tetragonal ordered BaZn2In0.5Al1.5 in No. 115 by r²SCAN -> nearest neighbours (Zn–Al) 2.64 Å, nearest neighbours (Zn–In) 2.77 Å, nearest neighbours (Ba–Zn) 3.48 Å
trigonal Ni2YLaSi2 in No. 164 by r²SCAN -> width of hyperbolic range 0.00 eV, mean interband ε2 from 800 to 2500 nm 36